Calculated properties

InGaZnO4 (indium gallium zinc oxide) (No. 10), interstitial fluorine, Ga and Zn ordered in rows, charge 0, spin 1/2, about Cs symmetry, nucleus: Ga with 5 O at 1.94 to 2.11 Å and 1 F at 2.03 Å, 4.26 Å from the atom with the most spin
functional: r2SCAN on HSE06 geometries
remark: the isotropic part lacks core polarization; in a test radical the isotropic part was over 25% off the all-electron value
Fermi contact term for ⁶⁹Ga: -9.12 MHz
Ga-69 dipolar hyperfine constant A_dip (A∥ = A_iso + 2A_dip): 0.53 MHz

antipolar Pbca phase of ZrO2, lattice-matched to the polar phase's (111) plane under 0% biaxial strain, in its own preferred orientation by energy
functional: HSE06 on r2SCAN+rVV10 geometries
remark: not checked against measurements
calculated E_gap: 5.47 eV